Q: What does r2SCAN give for Li₆YbB₃O₉ in P2₁/c?
A: The 2p orbital population per O atom (occupied states) is 5.1 and the band center ε_2p − E_VBM of occupied O states is -2.74 eV.

Q: What does r2SCAN give for LaP₂ (lanthanum diphosphide) in P2₁/c?
A: The elastic stiffness constant C44 is 46.2 GPa, the elastic stiffness constant C55 is 53.2 GPa, the elastic stiffness constant C66 is 44.8 GPa, the elastic stiffness constant C15 is -0.7 GPa, the elastic stiffness constant C25 is -9.4 GPa and the elastic stiffness constant C35 is 16.8 GPa.

Task: estimate the r2SCAN result for Cu₂VO₇As in Cm.
Answer: effective mass of conduction electrons along a direction inclined 11° to the reciprocal lattice vector a* 4.8 m₀ and electron effective mass at 11° from the c axis 6.0 m₀

Q: What does r2SCAN give for IrMgLa in P6̄2m?
A: The interband part of Im ε(ω) at a photon energy of 0.5 eV is 71, the interband part of Im ε(ω) at a photon energy of 0.75 eV is 61, the interband part of Im ε(ω) at a photon energy of 1 eV is 54, the interband part of Im ε(ω) at a photon energy of 1.25 eV is 31, the interband part of Im ε(ω) at a photon energy of 1.5 eV is 23 and the interband part of Im ε(ω) at a photon energy of 2 eV is 20.

Task: estimate the r2SCAN result for Sn₂In₂Pt₃ in C2/m.
Answer: interband part of Im ε(ω) at a photon energy of 0.5 eV 52, interband part of Im ε(ω) at a photon energy of 0.75 eV 37, interband part of Im ε(ω) at a photon energy of 1 eV 31, interband part of Im ε(ω) at a photon energy of 1.25 eV 26, interband part of Im ε(ω) at a photon energy of 1.5 eV 21 and interband part of Im ε(ω) at a photon energy of 2 eV 15

Q: What does r2SCAN+U give for VCaBaF₆ in P3̄1c?
A: The energy above hull (E_hull) is 70 meV per atom and the theoretical density is 3.64 g/cc.

Task: estimate the r2SCAN+rVV10 result for Cs2PaNp2S6 in C2/m.
Answer: distance between the nearest protactinium and sulfur atoms 2.74 Å, distance between the nearest neptunium and sulfur atoms 2.81 Å and distance between the nearest cesium and sulfur atoms 3.51 Å

Task: estimate the r2SCAN result for CaZn(AsO4)F in C2/c.
Answer: ∂Eg/∂p 35.8 meV/GPa, theoretical hydrostatic deformation potential of the gap (dE_g/dlnV) -3.29 eV, theoretical volume deformation potential of the minimum direct band gap -4.16 eV and bulk modulus B 91.8 GPa